Computed values

Q: What does r2SCAN+rVV10 give for the band of the up-and-down vibration of H bonded to three Ru (one mode per cell) at the reacting site after the step NH3 → NH2* + H* (NH3 dissociates at a bond to H) on uncovered (0001) face of ruthenium (1.0 nm² cell) (remark: not checked against measurements; the product may have lower forms)?
A: The I_IR per cell (E ⊥ surface) is 0.1 km/mol.

Task: estimate the HSE06 ΔSCF on r2SCAN+rVV10 geometries result for an O atom (in C5H7O2, which has no bond to the surface; bonded to C; accepting 3 H bonds from N; one of 2 alike) of reacted acetylacetone (enol) (split into C5H7O2 (with no bond to the surface) and H (on N)) on β-Si3N4 (0001) with surface densities of 6.0 nm⁻² for NH2 and 6.0 nm⁻² for NH (coverage 0.67 per nm²) (remark: not checked against measurements; other products may be lower).
Answer: ΔE_B(O 1s) vs. C-bound O in Hacac(g) -2.69 eV

Task: estimate the r²SCAN result for the O vacancy (VO) in ZnGaInO4 (space group No. 10) (with its cations ordered, on the O site with 3 In + 1 Zn neighbours at a mean 2.12 Å, net spin 0 μB at charge +2 and 1 μB at charge +1, in a metastable form at charge +2) (remark: one charge is never the lowest (negative U); from an extrapolated curve; such values missed their lab check).
Answer: relaxation energy in charge state +1, from the equilibrium geometry of charge state +2 0.72 eV and Huang–Rhys factor for lattice relaxation after the charge-state change +2 → +1, evaluated in charge state +1 38

Q: What does transition-state theory on r2SCAN+rVV10 give for the reaction O-SiH3* + H2O → O-SiH2(OH)* + H2 (co-reactant's ligand exchange; following O-H* + SiH3(NiPr2) → O-SiH3* + HNiPr2; the grafted Si is bonded to one O of the surface) on amorphous SiO2 surface with an OH density of 4.1 nm⁻² (1.45 nm² cell) (remark: this method missed its lab check on barriers; one patch of a glass that a learned potential made)?
A: The log₁₀ of the rate of crossing the barrier from the gas, per free site, in s⁻¹, at p = 1 Torr and T = 100 °C is -5.0, the log₁₀ of the rate of crossing the barrier from the gas, per free site, in s⁻¹, at p = 1 Torr and T = 200 °C is -4.1, the log₁₀ of the rate of crossing the barrier from the gas, per free site, in s⁻¹, at p = 1 Torr and T = 300 °C is -3.4, the log₁₀ of the rate of crossing the barrier from the gas, per free site, in s⁻¹, at p = 1 Torr and T = 400 °C is -3.0, the lg(k/s⁻¹), adsorbed state → TS, at 100 °C is -2.9 and the lg(k/s⁻¹), adsorbed state → TS, at 200 °C is -0.2.

Task: estimate the r2SCAN+rVV10 result for charge-compensated Gd-doped tetragonal HfO2 (P42/nmc) with Gd on 12.5% of cation sites and vacancies on 3.12% of O sites (stress-free, one quasi-random Hf28Gd4O62 cell) (remark: the tetragonal cell is distorted, and is tetragonal only on average).
Answer: density ρ 10.217 g/cm3

Q: What does HSE give for a Sr–H defect pair (Sr(Hf)–H(i)) in monoclinic HfO2 (space group No. 14) (net spin 1 μB at charge -2 and 0 μB at charge -3) (remark: one charge is never the lowest (negative U); the pair isn't bound at some charges; such energies were too low in their lab check)?
A: The vertical emission energy for radiative electron capture at charge state -2 is 0.63 eV and the vertical optical ionization energy, electron to the conduction band, initial charge state -3 is 4.52 eV.

Task: estimate the rev-vdW-DF2//r2SCAN+rVV10 result for the reaction RuO4 → RuO3* + O* at a full inhibitor layer of butanoic acid (bound by nPrCOOH → C4H7O2* + ½ H2; 6.1 per nm²), less one molecule per cell, on clean (111) facet of Cu (1.48 nm² cell) (remark: not checked against measurements; the inhibitors move aside, over an unknown barrier; the top may be a constrained point on the way into the layer).
Answer: transition-state energy relative to the separated reactants -0.35 eV and inhibitor-induced shift in transition-state energy (inhibited minus uninhibited surface, each at its best site) 1.45 eV

Q: What does RPBE on r2SCAN geometries give for Pt diffusing by the vacancy mechanism in TiSi2 (space group No. 70) (on Si's site, paired with a vacancy of Si, axes a < b < c) (remark: not checked against measurements)?
A: The solute–vacancy binding energy (positive = attractive) is 0.92 eV.